According to PBEsol, the band of the Hf-O stretch of OH bonded to Hf (mixed with the bend of OH bonded to Hf; the 2nd highest in wavenumber of 3 such; one mode per cell) at the reacting site before the step Hf-O-H* + GaMe3 → Hf-O-GaMe2* + CH4 (earlier: HfCl4 binds at O-H and loses Cl as HCl, then H2O replaces the grafted group's Cl with OH, releasing HCl (three times)) on OH-terminated α-cristobalite SiO2(101) with 4.9 single Si-OH groups per nm² (simulation cell of 1.6 nm²) has an average length of the stretching bonds of 1.993 angstrom.